Computed values

At the r2SCAN meta-GGA level, Ta$_{2}$W$_{3}$Re$_{2}$Ni$_{2}$ (I4/mmm) shows an atomic volume of 15 Å^3/atom.

According to r2SCAN+rVV10, CsAg2InSb2 (P-3m1) has a ρ of 6.61 g/cm³, a formation energy with respect to competing phases of 170 meV per atom, a cohesion energy of 2.70 eV atom⁻¹ and an electronic density of states at the Fermi level N(E$_{F}$) of 0.45 per eV per atom.

At the r2SCAN+U level, CoSiF$_{8}$ (C2/m) shows a magnetization M of 0.0 μ_B/atom.

At the r2SCAN meta-GGA level, ScAl$_{3}$O$_{6}$ (P2) shows a ρ of 3.96 g/cm³ and a cohesion energy of 6.55 eV atom⁻¹.